Q: What does r2SCAN give for antiperovskite CInTi3?
A: The ΔH_f is -0.6 eV atom⁻¹.